| compound | system | functional | remark | result |
|---|---|---|---|---|
| V_N–F pair near the Si3N4/GaN heterointerface on the polar faces | depth 1.2 Å in a-Si3N4 from interface 1 with the Ga face (0001) of GaN | HISS | one site in one model; the same calculation in HSE06 missed its lab check | Fermi level position above the GaN VBM where the stable charge state changes between +2 and 0 2.76 eV |
| V_GaH_2 complex near the Al2O3/GaN(0001) interface | interface 1 (Al2O3 on Ga-polar GaN(0001)), 0.8 Å into the GaN | hybrid DFT (HSE06) | one site in one model; a metastable level; a broken-symmetry spin state; this method missed its lab check | Fermi level position above the GaN VBM where the stable charge state changes between +1 and 0 0.30 eV |
| near-interface Ga vacancy in a pseudomorphic Al0.5Ga0.5N/GaN(0001) heterostructure | 3.6 Å into GaN from interface 1, Ga-face GaN (0001) / Al0.5Ga0.5N, 4-fold N coordination | TASK | one site in one model; one charge is only metastable; the defect moves or rebonds away from this site; includes a wider rearrangement of the stack; the same calculation in HSE06 missed its lab check | Fermi level position above the GaN VBM where the stable charge state changes between +4 and +3 -0.40 eV |